formula; symmetry; case; theory; remark; surface formation energy [J/m²]
defect chalcopyrite mercury gallium selenide(102) surface; -; -; r2SCAN; -; 0.43
cubic Ni1 Tl1 Tm4(311) surface; No. 216; spin polarization neglected; r2SCAN; -; 1.26
orthorhombic Mg2 P1 Pd6(103) surface; No. 71; -; r2SCAN; -; 1.36
tetragonal Cd2 Hg1 Mg1 S4(110) surface; No. 121; -; r2SCAN+rVV10; -; 0.58
orthorhombic Cu1 Hf2 Si4(041) surface; No. 63; -; r2SCAN; -; 1.78
orthorhombic Cu1 Ge3 Y2(113) surface; No. 69; -; r2SCAN+rVV10; -; 1.26
orthorhombic Mo2 Nb1 W3(100) surface; No. 74; -; r2SCAN; -; 3.20
tetragonal Ca2 Ge4 Ir4 Y1(312) surface; No. 121; -; r2SCAN; -; 1.46
tetragonal Ca1 Te5 Zn4(100) surface; No. 119; -; r2SCAN+rVV10; -; 0.42
Mg2GeO4; Pnma; (121) surface; r2SCAN+U; perhaps lowered by a distortion; 1.36
Hf4N3; R-3m; (10-17) surface; r2SCAN; -; 1.78
orthorhombic O4 S2 Sc4 Se1(102) surface; No. 38; -; r2SCAN; may be polar; 0.95
Ga2SnTe; P-4m2; (210) surface; r2SCAN; -; 0.49
monoclinic KCOF3 (potassium trifluoromethoxide); No. 14; (100)-oriented surface; r2SCAN+rVV10; -; 0.26
tetragonal Ag9 K3 S12 Sb4(211) surface; No. 82; -; r2SCAN; -; 0.27
TaNb2VTe8; R3m; (0001) surface; r2SCAN; -; 0.05